Compound; Case; Functional; Remark; Result
the reaction cyclo[C(CH)CHCHCHCH]* + O* → cyclo[C(C)CHCHCHCH]* + OH* on Rh(100); -; harmonic transition-state theory on rev-vdW-DF2; this method missed its lab check on barriers; "log10 of the forward reaction rate per site in s⁻¹ at unit coverages and 200 °C 1.9; log10 of the forward reaction rate per site in s⁻¹ at unit coverages and 300 °C 3.8; log10 of the forward reaction rate per site in s⁻¹ at unit coverages and 400 °C 5.1; log10 of the reverse rate constant in s⁻¹ at 300 °C, per site at unit coverages 3.2"
the reaction Mo(CH2CHCH2)Cp(CO)2* + H* → Mo(CH2CHCH2)(CO)2* + CpH* on Mo(321) precovered with 10.8 H per nm²; 1.67 nm² cell; harmonic transition-state theory on RPBE//rev-vdW-DF2; "an adsorbate's ring lies on the surface, and has nearly left its metal; the barrier may be too high, as the path starts above the reactants' lowest state; a lower path, on which other bonds change too, may exist; the barrier may be too low, as DFT didn't follow the whole path; DFT didn't follow the whole path; may be too fast, as any rise to the separated fragments isn't counted"; "log10 of the forward reaction rate per site in s⁻¹ at unit coverages and 200 °C -1.4; log10 of the forward reaction rate per site in s⁻¹ at unit coverages and 300 °C 1.3; log10 of the forward reaction rate per site in s⁻¹ at unit coverages and 400 °C 3.2"
elementary step Ru(dmbd)(CO)3* → Ru(CO)3* + dmbd* on CO-precovered Ru(0001) (3.8 CO/nm²); 1.59 nm² cell, dmbd: 2,3-dimethylbutadiene; harmonic transition-state theory on RPBE//rev-vdW-DF2; "a ligand is bound by another atom than usual; an adsorbed state may be short-lived; the barrier may be far too high, as the top wasn't joined to the reactant; no saddle, as the path falls straight to the products; may be too fast, as any rise to the separated fragments isn't counted"; "decadic logarithm of the forward rate coefficient in s⁻¹ at 200 °C 5.3; decadic logarithm of the forward rate coefficient in s⁻¹ at 300 °C 6.8; decadic logarithm of the forward rate coefficient in s⁻¹ at 400 °C 7.8"
reaction Ir(C2H4)2(acac)* → Ir(C2H4)2* + acac* on Ir(211) precovered with 6.6 CH3 per nm²; 1.82 nm² cell, acac: acetylacetonate; harmonic transition-state theory on RPBE//rev-vdW-DF2; "the barrier may be far too high, as the path may not begin at the reactant's lowest pose; DFT didn't follow the whole path; may be too fast, as any rise to the separated fragments isn't counted; the reactant is unbound in this method, so this means little"; "decadic logarithm of the forward rate coefficient in s⁻¹ at 200 °C -27.4; decadic logarithm of the forward rate coefficient in s⁻¹ at 300 °C -20.8; decadic logarithm of the forward rate coefficient in s⁻¹ at 400 °C -16.1"